Calculated properties

ZrSeS4 (space group P2/m) by r²SCAN+D3(BJ) → mean distance from the Se site to its 6 nearest neighbours 2.509 Å
Mg4ZnCdSe6 (space group C2) by hybrid DFT (HSE06) → mean distance from the Se site to its 6 nearest neighbours 2.741 Å